Computed values

Task: estimate the DFT-HSE06 result for Al₄CuAg₃Te₈ (P4̄, No. 81).
Answer: calculated band gap 2.08 eV

Task: estimate the DD-r²SCANH result for C7H10N2O2 (P-1) (at 6 GPa).
Answer: calculated minimum direct energy gap 7.319 eV

Task: estimate the PBEsol+SOC result for VCsSb (P4/nmm, No. 129).
Answer: total magnetic moment per atom 0.00 μ_B/atom

Q: What does PET-OMat-S (machine-learned potential) give for Ga₃Ru₈V₄Si (Pmmm, No. 47) (-3% uniaxial deformation along [010])?
A: The V/N is 13.4 Å³ per atom.